Simulation summary

DFT (r2SCAN) run on HfN [Fm-3m], Sc migration by the vacancy mechanism, on Hf's site, paired with a vacancy of Hf, rich limits set by the pure elements or spontaneous vacancies, ignoring other compounds (remark: this method missed its lab check; diffusion in real samples may be far faster) finished: Hf-rich activation energy for diffusion via equilibrium vacancies = 5.60 eV, N-rich activation energy for diffusion via equilibrium vacancies = 4.71 eV
optB86b-vdW on r²SCAN geometries run on OsAl [Pm-3m], Be migration by the vacancy mechanism, on Os's site, paired with a vacancy of Os, rich limits set by the pure elements or spontaneous vacancies, ignoring other compounds (remark: the same calculation in r2SCAN missed its lab check; an upper bound; diffusion in real samples may be far faster) finished: Os-rich activation energy for diffusion via equilibrium vacancies = 3.83 eV, Al-rich activation energy for diffusion via equilibrium vacancies = 3.09 eV
PBEsol on r²SCAN geometries run on hexagonal TaN [P-62m], vacancy-mediated ruthenium diffusion, substitutional on the Ta site, paired with a Ta vacancy, chemical potentials limited by the elemental phases or spontaneous vacancy formation, competing compounds neglected (remark: the same calculation in r2SCAN missed its lab check; may not be converged with the cell's size; diffusion in real samples may be far faster) finished: Ta-rich activation energy for diffusion via equilibrium vacancies = 6.57 eV, N-rich activation energy for diffusion via equilibrium vacancies = 3.88 eV
DFT (r2SCAN) run on V2AlC [P63/mmc], Pd migration by the vacancy mechanism, on Al's site, paired with a vacancy of Al (remark: this method missed its lab check; diffusion in real samples may be far faster) finished: activation energy for diffusion including the vacancy formation energy relative to bulk aluminum = 4.00 eV